ωB97M-V//r2SCAN+rVV10 gives GaEt3 adsorbed on 4H-SiC(0001), with one OH on each top Si atom (coverage 1.02 per nm², intact) (remark: not checked against measurements; an idealized termination) an electronic adsorption energy ΔE_ads, exothermic negative of -0.82 eV.
r2SCAN+rVV10//rev-vdW-DF2 predicts that Al-precovered Ir(211) (3.7 Al per nm²) with adsorbed IrF6 (1.09 nm² cell) (remark: the same calculation in rev-vdW-DF2 missed its lab check on clean surfaces; the surface itself rearranges; it may split as it lands) has an adsorbate binding energy (negative = attractive) of -6.23 eV.
r2SCAN+rVV10 gives C2H4 adsorbed on bare α-Al2O3(0001) (coverage 0.73 per nm², intact) an electronic adsorption energy ΔE_ads, exothermic negative of -0.91 eV.
rev-vdW-DF2//r2SCAN+rVV10 gives Pt(MeCp)Me3 adsorbed on Si(100)-(2×1), with one F on each dimer atom (coverage 0.85 per nm², intact) (remark: not checked against measurements) an electronic adsorption energy ΔE_ads, exothermic negative of -0.44 eV.
vdW-DF2 predicts that benzene adsorbed on bare Mo(110) (coverage 0.89 per nm², intact) (remark: the same calculation in r2SCAN+rVV10 missed its lab check) has an electronic adsorption energy ΔE_ads, exothermic negative of -0.87 eV.
RPBE//rev-vdW-DF2 gives WOCl(ads) on W(110) (remark: the same calculation in rev-vdW-DF2 missed its lab check) an adsorbate binding energy (negative = attractive) of -5.34 eV and a formation energy relative to W(s), HCl(g), H2O(g) and H2(g) of -1.95 eV.
HSE06-D3//r2SCAN+rVV10 gives Br2 adsorbed on amorphous HfO2 with 6.7 OH per nm² (coverage 0.84 per nm², intact) (remark: not checked against measurements; one small patch, and a learned potential made the glass) an electronic adsorption energy ΔE_ads, exothermic negative of -0.83 eV.
r2SCAN+rVV10 gives benzotriazole adsorbed on bare RuAl(110) (coverage 1.00 per nm², intact) (remark: this method missed its lab check) an electronic adsorption energy ΔE_ads, exothermic negative of -2.74 eV.
r2SCAN+rVV10 predicts that SiMe2Cl2 adsorbed on bare Ge(100), with buckled dimers (p(2×2)) (coverage 0.78 per nm², intact) (remark: this method missed its lab check; at best metastable, as a reacted form is lower in r2SCAN+rVV10) has an electronic adsorption energy ΔE_ads, exothermic negative of -0.55 eV.
r2SCAN+rVV10 gives EtSH adsorbed on bare β-Mo2N(001) (coverage 0.69 per nm², intact) (remark: this method missed its lab check; the surface is metastable, as it has a lower form; at best metastable, as a reacted form is lower in r2SCAN+rVV10) an electronic adsorption energy ΔE_ads, exothermic negative of -1.34 eV.
RPBE//rev-vdW-DF2 gives I-precovered Rh(111) (4.0 I per nm²) with adsorbed CO (1.01 nm² cell) (remark: the same calculation in rev-vdW-DF2 missed its lab check on clean surfaces) an adsorbate binding energy (negative = attractive) of -1.31 eV and an adsorption energy relative to that on the clean surface (positive = destabilized) of 0.28 eV.
r2SCAN+rVV10//rev-vdW-DF2 gives atomic Cl adsorbed on Al-terminated θ-CuAl2(001) precovered with 15.7 Al per nm² (1.46 nm² cell) (remark: the same calculation in rev-vdW-DF2 missed its lab check on clean surfaces; the surface itself rearranges) an adsorbate binding energy (negative = attractive) of -3.95 eV and an adsorption energy relative to that on the clean surface (positive = destabilized) of -0.04 eV.
RPBE-D3//r2SCAN+rVV10 gives SiMe3(OMe) adsorbed on amorphous SiO2 with 2.1 OSiMe3 and 2.1 OH per nm² (coverage 0.69 per nm², intact) (remark: not checked against measurements; one small patch, and a learned potential made the glass) an electronic adsorption energy ΔE_ads, exothermic negative of -0.69 eV.
optB88-vdW//rev-vdW-DF2 gives MeCpH adsorbed on Al/Sc-terminated Al3Sc(111) (MeCpH: 1-methylcyclopentadiene) (remark: the same calculation in rev-vdW-DF2 missed its lab check) an adsorbate binding energy (negative = attractive) of -1.24 eV and a reaction energy of formation from gaseous CH4 and gaseous H2 of 5.20 eV.
rev-vdW-DF2//r2SCAN+rVV10 predicts that trimethylaluminum (TMA) adsorbed on clean MgO(100) (coverage 0.71 per nm², intact) (remark: not checked against measurements; counts from the monomer, though the vapour can be largely dimers) has an electronic adsorption energy ΔE_ads, exothermic negative of -1.65 eV.
RPBE-D3//r2SCAN+rVV10 predicts that pyrrole adsorbed on a free monolayer of MoS2 (coverage 0.72 per nm², intact) (remark: not checked against measurements) has an electronic adsorption energy ΔE_ads, exothermic negative of -0.49 eV.
vdW-DF2 predicts that ZrBr4 adsorbed on bare Cu(111) (coverage 1.14 per nm², intact) (remark: the same calculation in r2SCAN+rVV10 missed its lab check) has an electronic adsorption energy ΔE_ads, exothermic negative of -0.40 eV.
r2SCAN+rVV10 gives AlEt3 adsorbed on bare NiAl(110) (coverage 1.08 per nm², intact) (remark: this method missed its lab check; counts from the monomer, though the vapour can be largely dimers) an electronic adsorption energy ΔE_ads, exothermic negative of -1.36 eV.
RPBE-D3//r2SCAN+rVV10 predicts that MgCp2 adsorbed on bare anatase TiO2(101) (coverage 0.86 per nm², intact) (remark: not checked against measurements; partly dissociated, with a bond stretched by over 18%) has an electronic adsorption energy ΔE_ads, exothermic negative of -1.20 eV.
optB88-vdW//rev-vdW-DF2 predicts that SiCl2(CH3)2(ads) on Ru(0001) (remark: the same calculation in rev-vdW-DF2 missed its lab check) has an adsorbate binding energy (negative = attractive) of -0.76 eV and a formation energy relative to CH4(g), SiH4(g), HCl(g) and H2(g) of -2.26 eV.
rev-vdW-DF2//r2SCAN+rVV10 gives H2 on an initially clean (100) surface of Si0.5Ge0.5 with tilted (buckled) dimers in a p(2×2) arrangement (coverage 0.82 per nm², intact) (remark: the same calculation in r2SCAN+rVV10 missed its lab check; one random arrangement of the alloy) an electronic adsorption energy ΔE_ads, exothermic negative of -0.07 eV.
rev-vdW-DF2 predicts that Mo(CO)6 on clean Ta-terminated θ-TaN(0001) (coverage 1.12 per nm², intact) (remark: the same calculation in r2SCAN+rVV10 missed its lab check; partly dissociated, with a bond stretched by over 18%; the surface is metastable, as it has a lower form; at best metastable, as a reacted form is lower in r2SCAN+rVV10) has an electronic adsorption energy ΔE_ads, exothermic negative of -7.42 eV.
ωB97M-V//r2SCAN+rVV10 predicts that HCl(ads) on bare β-phase Ga2O3(010) (coverage 0.73 per nm², intact) (remark: not checked against measurements; the surface is metastable, as it has a lower form; at best metastable, as a reacted form is lower in r2SCAN+rVV10) has an electronic adsorption energy ΔE_ads, exothermic negative of -0.35 eV.
rev-vdW-DF2//r2SCAN+rVV10 gives SiCl4 adsorbate on the clean (110) face of rutile-structured SnO2 (coverage 0.78 per nm², intact) (remark: not checked against measurements; depends on the slab's thickness; at best metastable, as a reacted form is lower in r2SCAN+rVV10) an electronic adsorption energy ΔE_ads, exothermic negative of -0.70 eV.
rev-vdW-DF2 gives HF adsorbed on bare Ta(110) (coverage 0.81 per nm², intact) (remark: the same calculation in r2SCAN+rVV10 missed its lab check; at best metastable, as a reacted form is lower in r2SCAN+rVV10) an electronic adsorption energy ΔE_ads, exothermic negative of -0.30 eV.
rev-vdW-DF2 predicts that atomic Cl adsorbed on Ni/Si-terminated NiSi(010) (axes b < a < c) (remark: this method missed its lab check) has an adsorbate binding energy (negative = attractive) of -3.61 eV and a reaction energy of formation from gaseous HCl and gaseous H2 of -1.34 eV.
RPBE-D3//r2SCAN+rVV10 gives MeOH adsorbed on hydroxylated bixbyite Y2O3(111), with 3.1 bridging OH per nm² (coverage 0.52 per nm², intact) (remark: not checked against measurements; a bond of the surface opens) an electronic adsorption energy ΔE_ads, exothermic negative of -0.98 eV.
RPBE-D3//r2SCAN+rVV10 predicts that SiMe4 adsorbed on β-Si3N4(0001) with 6.0 OH and 6.0 NH per nm² (coverage 0.67 per nm², intact) (remark: not checked against measurements; the surface is metastable, as it has a lower form) has an electronic adsorption energy ΔE_ads, exothermic negative of -0.38 eV.
r2SCAN+rVV10//rev-vdW-DF2 gives SiBr2I2 on Si-terminated tetragonal MoSi2(112) (remark: the same calculation in rev-vdW-DF2 missed its lab check; an adsorbate has partly split) an adsorbate binding energy (negative = attractive) of -1.74 eV and a formation energy relative to HBr(g), SiH4(g), HI(g) and H2(g) of -4.67 eV.